HSE06//r²SCAN+rVV10 run on a single Mo adatom on monolayer 1T-HfS2 (remark: the same calculation in r2SCAN+rVV10 missed its lab check on barriers; assumes that the spin changes freely along the path) finished: surface migration energy by the hopping mechanism, easiest direction = 1.425 eV
detailed balance with unit sticking on RPBE//rev-vdW-DF2 run on AlCl adsorbed on Al/Ni-terminated NiAl(110) (remark: the same calculation in rev-vdW-DF2 missed its lab check on binding energies) finished: common logarithm of the desorption rate coefficient k_des in s⁻¹ at 200 °C = -4.9, common logarithm of the desorption rate coefficient k_des in s⁻¹ at 300 °C = -1.3, common logarithm of the desorption rate coefficient k_des in s⁻¹ at 400 °C = 1.1
PBEsol run on C at an interstitial site of the asymmetric 104° (2 -3 5)/(-1 0 -1) grain boundary in NiSi with the MnP structure, ML-potential energy ranking 3 of 147 (1 = lowest energy), solute loading 0.79 atoms per nm² (remark: not checked against measurements; may depend on the cell's size) finished: impurity segregation energy measured from its most stable position in bulk NiSi (negative if trapped) = -1.58 eV
r2SCAN run on amorphous Ga-Zn oxide (Ga:Zn = 1:1), Ga atom (with a share of the trapped electrons; neighbours O at 1.83, 1.87 and 1.96 Å; nearest metal Ga at 2.48 Å; 2.41 Å from the defect) at an O vacancy holding one H (charge -1; as H on metal; the missing O was bonded to 2 Ga and 1 Zn; nearest metals Ga at 1.9 Å, Zn at 1.9 Å, Ga at 2.4 Å, Zn at 3.2 Å and Ga at 3.3 Å) (remark: such values missed their lab check; a learned potential made the glass; metals trap two of the electrons, and in HSE06 such forms are almost never as stable as charge +1) finished: C_Q(⁷¹Ga) = -21.8 MHz, EFG asymmetry parameter η = 0.60
ωB97X-D3(BJ) run on gaseous AlF2⁻, singlet, anion of: aluminium difluoride finished: energy of zero-point vibrations = 0.095 eV
PBE0-D3(BJ)/SMD//B3LYP-D4 with no outer waters and a literature proton hydration energy run on reaction [WOF5]⁻ + H2O ⇌ [WOF5(OH)]²⁻ + H⁺ in aqueous solution (remark: the same calculation in ωB97M-V/SMD missed its lab check; the method's mean absolute error on like measurements is 4.1 log units) finished: acidity constant pK_a at 25 °C = 14.5
r²SCAN+rVV10 run on Si(001)-(2×1)-H surface, reaction Si3H8(g) + H* → Si2H5* + SiH4(g) (exchange with a surface group; the molecule's Si atom gives one of its own H atoms to the leaving group, and takes the surface's) at a surface Si atom, 2.36 nm² supercell finished: ΔZPE‡ (transition state minus adsorbed state) = -0.03 eV, ZPE(TS) − ZPE(separated reactants) = 0.00 eV, zero-point energy correction to the adsorption energy before reaction = 0.04 eV, zero-point correction to ΔE_rxn, from the separated reactants to the separated products = -0.01 eV
transition-state theory with Eckart tunneling on r²SCAN-D4//ωB97X-D3(BJ) run on gas-phase reaction Al(CH3)3 + HOSiH2OSiH2OH → Al(OSiH2OSiH2OH)(CH3)2 + CH4, path: proton relay through the neighboring OH; second reactant: a molecular model of a pair of neighbouring silanols; surface modeled: silica (remark: not checked against measurements; the direct proton transfer may be lower; overstated, as the saddle lies below the reactants) finished: base-10 logarithm of the limiting high-pressure rate constant k∞ in cm³ molecule⁻¹ s⁻¹ at 100 °C = -9.8, base-10 logarithm of the limiting high-pressure rate constant k∞ in cm³ molecule⁻¹ s⁻¹ at 200 °C = -10.9, base-10 logarithm of the limiting high-pressure rate constant k∞ in cm³ molecule⁻¹ s⁻¹ at 300 °C = -11.6, base-10 logarithm of the limiting high-pressure rate constant k∞ in cm³ molecule⁻¹ s⁻¹ at 400 °C = -12.2